At the PBEsol level, Si: silicon with 2 Cu and 1 H added, and 1 Si removed, in charge state +1, structure 323e59 shows an energy relative to the starting structure of -0.49 eV.